DFT results

Mg6Ga5N (R-3c), Si substituting for Ga (10-fold site), 1 in 10 | HSE06 | substitutional energy 0.70 eV
ordered Mg0.125Cd0.875Te (Fmm2, No. 42), antimony at the tellurium position (Sb_Te) (site 1 of 4), 1 in 24 | MACE-MPA-0 (machine-learned potential) | substitutional energy 1.06 eV
chalcopyrite CuInS2 (I-42d), Ca substituting for Cu, 1 in 8 | r2SCAN+D3(BJ)-ATM | substitutional energy -1.77 eV
Nb3TiCN3 (Pm-3m, No. 221), sulfur at the carbon position (S_C), 1 in 4 | OFR2 (remark: doubtful: it includes the strain energy of another functional's geometry) | substitutional energy 1.31 eV
Sn3Ir4La2Sb (C222, No. 21), gadolinium at the lanthanum position (Gd_La), 1 in 6 | PBEsol | substitutional energy 0.42 eV
GaNi3Ca2Si4 (P-4m2, No. 115), scandium at the calcium position (Sc_Ca), 1 in 8 | PET-MAD-S 1.6 (machine-learned potential) | substitutional energy -0.61 eV
ScYSe2 (R-3m, No. 166), sulfur at the selenium position (S_Se), 1 in 14 | r2SCAN+D3(BJ)-ATM | substitutional energy -0.83 eV
In3Ga5P2As6 (P1), Mg substituting for In (site 3 of 3), 1 in 6 | r²SCAN (remark: doubtful) | substitutional energy 0.04 eV
15R-carborundum, vanadium at the silicon position (site 5 of 5), 1 in 35 | r²SCAN (remark: doubtful: the run may have ended in a false, metastable or unconverged electronic or spin state) | substitutional energy 2.22 eV
AuLaBa2 (P4mm, No. 99), cadmium at the gold position (Cd_Au), 1 in 8 | PBEsol | substitutional energy 0.91 eV
Zr4PtCu (P4/mmm), Au substituting for Pt, 1 in 4 | PBEsol | substitutional energy 0.91 eV
Au2Ti (I4/mmm, No. 139), cadmium at the gold position (Cd_Au), 1 in 18 | LDA (remark: doubtful: it includes the strain energy of another functional's geometry) | substitutional energy 1.03 eV
Sn2VTa5 (P-4m2, No. 115), niobium at the vanadium position (Nb_V), 1 in 4 | r2SCAN+SOC | substitutional energy -0.36 eV
L12 Ir3V, platinum at the iridium position (Pt_Ir), 1 in 24 | r²SCAN | substitutional energy 0.13 eV
InY4Se3 (I4/mmm, No. 139), phosphorus at the selenium position (P_Se) (site 2 of 2), 1 in 15 | PBEsol | substitutional energy 0.35 eV
Ga4InBP6 (P3m1, No. 156), germanium at the phosphorus position (Ge_P) (site 5 of 6), 1 in 24 | PET-OMat-S (machine-learned potential) | substitutional energy 1.63 eV
Cd2Zn2SSe3 (Amm2), Bi substituting for Se (site 2 of 2), 1 in 12 | r²SCAN | substitutional energy 2.88 eV
hcp Ag (P63/mmc), Cu substituting for Ag, 1 in 36 | rev-vdW-DF2 (remark: doubtful: it includes the strain energy of another functional's geometry) | substitutional energy 0.38 eV
CuZrGeAs (P4/nmm, No. 129), nickel at the copper position (Ni_Cu), 1 in 8 | PBEsol | substitutional energy -0.52 eV
berndtite (tin(IV) sulfide) (P-3m1, No. 164), nickel at the tin position (Ni_Sn), 1 in 9 | HSE06 (remark: doubtful: it includes the strain energy of another functional's geometry) | substitutional energy 1.10 eV
ordered Mg0.75Cd0.25O (Pmn2_1, No. 31), gallium at the magnesium position (Ga_Mg) (site 1 of 2), 1 in 12 | AM05 (remark: doubtful: it includes the strain energy of another functional's geometry) | substitutional energy 1.97 eV
AlGa4Pt3La2 (P-4m2, No. 115), hafnium at the lanthanum position (Hf_La), 1 in 8 | PBEsol (remark: doubtful) | substitutional energy 1.70 eV
Sr2MgRhO6 (R-3), Cl substituting for O, 1 in 18 | PBEsol (remark: not the ground state; doubtful: the cells may be in different spin or electronic states, so their differences needn't come from the stated change) | substitutional energy 0.59 eV
In6Cu7 (R-3m, No. 166), zinc at the indium position (Zn_In) (16-fold site), 1 in 24 | BEEF-vdW (remark: doubtful: it includes the strain energy of another functional's geometry) | substitutional energy -0.16 eV